Simulation summary

formula & space group & case & functional & remark & result \\
\hline
monoclinic MoIr$_{5}$ & #12 & - & r2SCAN+D3(BJ)-ATM & - & average DOS within approximately ±0.2 eV of the Fermi level 0.678 states/eV per atom \\
monoclinic Ti$_{5}$Ru$_{8}$Al$_{3}$ & #10 & Cd atom occupying an Al lattice site (site 2 of 2), 1-in-6 replacement & r²SCAN & - & average DOS within approximately ±0.4 eV of the Fermi level 0.446 states/eV per atom \\
trigonal TaMo$_{3}$CN$_{3}$ & #156 & Cl atom occupying a C lattice site, 1-in-4 replacement & rMS-RPBEl & doubtful: it includes the strain energy of another functional's geometry & energy of substitution 4.10 eV \\
monoclinic Nb$_{4}$Rh$_{4}$AsP$_{3}$ & #6 & - & PBEsol & - & incompressibility 248 GPa \\